DFT results

- Sr5Bi3N (I4/mcm): GLLB-SC calculated minimum direct gap minus fundamental gap from GLLB-SC 0.00 eV
- tetragonal titanium dodecaberyllide (TiBe12) (I4/mmm, no. 139): r2SCAN weighted surface energy γ̄ (Wulff shape) 2.501 J m⁻², surface area fraction of the dominant form on the equilibrium crystal shape 19 %, flatness of the Wulff construction 1.07, particle elongation (Gibbs–Wulff construction) 1, particle sphericity from the Wulff construction 0.98, formation energy of a 5 nm nanoparticle 0.008 eV atom⁻¹